{"compound": "MnNbAs", "space_group": "P6̄2m", "method": "HSE06 hybrid DFT", "remark": "not the ground state", "DOS near EF (about ±0.4 eV) [states/eV per atom]": 0.387, "spin polarization P close to the Fermi level [%]": -1.65, "maximum site-projected spin moment [μB]": 3.875}
{"compound": "NbNi2Sn", "space_group": "Fm-3m", "system": "neutral Nb vacancy, 32-atom cell", "method": "DFT (PBEsol)", "remark": "doubtful", "DOS near EF (about ±0.4 eV) [states/eV per atom]": 0.605}
{"compound": "GaCoRuSi", "space_group": "F4̄3m", "system": "neutral gallium antisite on the silicon site (Ga_{Si}), periodic cell with 32 atoms", "method": "HSE06 hybrid DFT", "DOS near EF (about ±0.4 eV) [states/eV per atom]": 0.217}
{"compound": "Zn₃Ni₂Rh", "space_group": "P4/mmm", "method": "HSE06 hybrid DFT", "DOS near EF (about ±0.4 eV) [states/eV per atom]": 0.243}
{"compound": "AlB2-type ScB₂", "space_group": "P6/mmm", "system": "substitutional gallium impurity at the scandium site (Ga_{Sc}), with 25% gallium", "method": "SOGGA", "DOS near EF (about ±0.4 eV) [states/eV per atom]": 0.299}
{"compound": "Ti₂As", "space_group": "P31m", "system": "substitutional molybdenum impurity at the titanium site (Mo_{Ti}) (11-fold site), 1/18 substitution", "method": "DFT (PBEsol)", "DOS near EF (about ±0.4 eV) [states/eV per atom]": 0.853}
{"compound": "Nb₄TaZrN₆", "space_group": "P3m1", "system": "neutral vacant niobium site (Va_{Nb}) (site 2 of 4), periodic cell with 48 atoms", "method": "HSE06 hybrid DFT", "DOS near EF (about ±0.4 eV) [states/eV per atom]": 0.217}
{"compound": "La2Rh4GaSn3", "space_group": "C222", "system": "Pb substituting for Sn (4-fold site), 1 in 9", "method": "DFT (PBEsol)", "DOS near EF (about ±0.4 eV) [states/eV per atom]": 0.687}
{"compound": "Sn4BiTe5", "space_group": "R-3m", "method": "HSE06 hybrid DFT", "DOS near EF (about ±0.4 eV) [states/eV per atom]": 0.410}
{"compound": "Rh₃W", "space_group": "P6₃/mmc", "system": "substitutional ruthenium impurity at the tungsten site (Ru_{W}), 1/6 substitution", "method": "HSE06 hybrid DFT", "DOS near EF (about ±0.4 eV) [states/eV per atom]": 0.668}
{"compound": "Sr2Cu4GeP3", "space_group": "P-4m2", "system": "Sb substituting for P (4-fold site), 1 in 12", "method": "r2SCAN meta-GGA", "DOS near EF (about ±0.4 eV) [states/eV per atom]": 0.288}
{"compound": "Ni₆PdW", "space_group": "P4/mmm", "system": "substitutional platinum impurity at the palladium site (Pt_{Pd}), 1/4 substitution", "method": "r2SCAN meta-GGA", "DOS near EF (about ±0.4 eV) [states/eV per atom]": 0.968}
{"compound": "Zn₂Cu₉Ge", "space_group": "P4/mmm", "system": "neutral vacant germanium site (Va_{Ge}), periodic cell with 48 atoms", "method": "DFT (PBEsol)", "DOS near EF (about ±0.4 eV) [states/eV per atom]": 0.304}
{"compound": "Mo₃NbS₇Se", "space_group": "Cm", "system": "neutral vacant molybdenum site (Va_{Mo}) (next to 5 S and 1 Se), periodic cell with 24 atoms", "method": "rVV10", "remark": "doubtful: the cell, or its vacuum, may be too small for this result", "DOS near EF (about ±0.4 eV) [states/eV per atom]": 0.468}
{"compound": "Pd3AgCu2", "space_group": "P4/mmm", "system": "neutral Cu-on-Pd antisite (8-fold site), 24-atom cell", "method": "r2SCAN+D3(BJ)", "DOS near EF (about ±0.4 eV) [states/eV per atom]": 0.644}
{"compound": "ordered Sn₀.₁₂₅Ge₀.₆₂₅Si₀.₂₅", "space_group": "Pmm2", "system": "substitutional lead impurity at the tin site (Pb_{Sn}), 1/4 substitution", "method": "DFT (PBEsol)", "DOS near EF (about ±0.4 eV) [states/eV per atom]": 0.047}
{"compound": "La₃CaTe₄", "space_group": "P6₃/mmc", "method": "HSE06 hybrid DFT", "DOS near EF (about ±0.4 eV) [states/eV per atom]": 0.445, "shear modulus (VRH average) [GPa]": 19.62, "VRH Young's modulus [GPa]": 52.29, "c11 [GPa]": 69.26, "c12 [GPa]": 37.70, "c13 [GPa]": 45.44}
{"compound": "VW₃S₇Se", "space_group": "P3m1", "system": "substitutional tellurium impurity at the selenium site (Te_{Se}), 1/4 substitution", "method": "r2SCAN+D3(BJ)", "DOS near EF (about ±0.4 eV) [states/eV per atom]": 0.130, "spin polarization P close to the Fermi level [%]": -41.76, "total spin magnetic moment of the cell [μB]": 3.69, "maximum site-projected spin moment [μB]": 0.926}
{"compound": "Y₂LaCaC₈", "space_group": "Imma", "method": "DFT (PBEsol)", "DOS near EF (about ±0.4 eV) [states/eV per atom]": 0.226, "enthalpy of mixing ΔH_mix from the P4/nmm end members LaYC₄ and CaYC₄ [meV atom⁻¹]": 0.106}
{"compound": "Ni₁₁NaPt₄", "space_group": "Ama2", "system": "two solute atoms far from each other", "method": "DFT-LDA", "DOS near EF (about ±0.4 eV) [states/eV per atom]": 1.562, "spin polarization P close to the Fermi level [%]": -42.89, "total spin magnetic moment of the cell [μB]": 15.63, "maximum site-projected spin moment [μB]": 0.747}
{"compound": "NiAs-type SnPt", "method": "vdW-DF-cx", "DOS near EF (about ±0.4 eV) [states/eV per atom]": 0.368}
{"compound": "Al₈Ni₄Mg", "space_group": "C2/m", "method": "DFT (PBEsol)", "DOS near EF (about ±0.4 eV) [states/eV per atom]": 0.335}
{"compound": "CuIrSr₂O₆", "space_group": "I4/m", "method": "HSE06 hybrid DFT", "remark": "not the ground state", "DOS near EF (about ±0.4 eV) [states/eV per atom]": 0.009, "maximum site-projected spin moment [μB]": 1.446}
{"compound": "Pt₉YMg₂", "space_group": "P4/mmm", "method": "r2SCAN+SOC", "DOS near EF (about ±0.4 eV) [states/eV per atom]": 0.741}
{"compound": "Pt₃Fe₃V₂", "space_group": "Pmmm", "system": "neutral vacant iron site (Va_{Fe}) (site 3 of 3), periodic cell with 32 atoms", "method": "DFT (PBEsol)", "remark": "doubtful", "DOS near EF (about ±0.4 eV) [states/eV per atom]": 0.775, "spin polarization P close to the Fermi level [%]": -53.56, "total spin magnetic moment of the cell [μB]": 12.13, "maximum site-projected spin moment [μB]": 2.538}
{"compound": "PuSb₂", "space_group": "Cmce", "method": "PBEsol+SOC", "DOS near EF (about ±0.4 eV) [states/eV per atom]": 1.774, "maximum site-projected spin moment [μB]": 4.582, "largest orbital moment magnitude on any atom [μB]": 2.464}
{"compound": "Sr3Au4Al2", "space_group": "C2/m", "system": "Cu substituting for Au (3-fold site), 1 in 12", "method": "r2SCAN meta-GGA", "DOS near EF (about ±0.4 eV) [states/eV per atom]": 0.512}
{"compound": "Ti4CrN4", "space_group": "I4/m", "method": "HSE03", "DOS near EF (about ±0.4 eV) [states/eV per atom]": 0.377, "spin polarization P close to the Fermi level [%]": -19.54, "maximum site-projected spin moment [μB]": 2.520}
{"compound": "Ga₃BaSi", "space_group": "I4mm", "method": "WC", "DOS near EF (about ±0.4 eV) [states/eV per atom]": 0.274}
{"compound": "TaSi₂", "space_group": "P3₂12", "method": "r2SCAN+D3(BJ)", "DOS near EF (about ±0.4 eV) [states/eV per atom]": 0.282}
{"compound": "Ni₃CoFe", "space_group": "P3m1", "method": "MS-B86bl", "DOS near EF (about ±0.4 eV) [states/eV per atom]": 0.947, "spin polarization P close to the Fermi level [%]": -65.93, "maximum site-projected spin moment [μB]": 2.615}
{"compound": "Ni₂B", "space_group": "Pnma", "system": "neutral interstitial oxygen (Oᵢ), periodic cell with 24 atoms", "method": "HSE06 hybrid DFT", "DOS near EF (about ±0.4 eV) [states/eV per atom]": 0.277}